- MnPtPdNi (space group P2/m): DFT-PBEsol formation energy per atom -0.1 eV/atom
- FeSbO4 (space group I41md), +2.4% biaxial strain in the (001) plane: r²SCAN+rVV10 (remark: doubtful: the result may have an error that comes from the set-up or the analysis) highest spin magnetic moment among all atomic sites 4.025 μB
- ordered In0.8Ga0.2P0.4As0.6 (space group Cm): DFT-r2SCAN mh* (harmonic average over directions) 0.092 m_e
- USSe (space group Pnma), +0.5% uniaxial strain along [100]: DFT-PBEsol unit-cell parameter a 7.208 angstrom, length of lattice vector b 3.992 angstrom, c lattice constant 8.526 angstrom, mass density 9.450 g/cm^3, mean NN distance 2.781 angstrom, shortest Se–neighbor distance in the first coordination shell 2.977 angstrom